Simulation summary

With MS1, we obtain for FeCuPd8Pt (space group Cm) (remark: doubtful: it includes the strain energy of another functional's geometry) a Fe2Pd8Pt–Cu2Pd8Pt mixing energy (C2/m endmembers as reference) of -6.525 meV/atom.